First-principles data

sodium hydrogen selenide (NaHSe) (P2_1/m, no. 11) was studied in HSE06, where its calculated min. direct gap equals 3.502 eV, its Voigt–Reuss–Hill shear modulus equals 7.19 GPa, its Hill Young's modulus E_H equals 19.05 GPa, its Poisson's ratio (Hill) equals 0.324, its longitudinal wave speed c_L in a polycrystal equals 3.088 km s⁻¹ and its transverse wave speed c_T in a polycrystalline solid equals 1.576 km s⁻¹.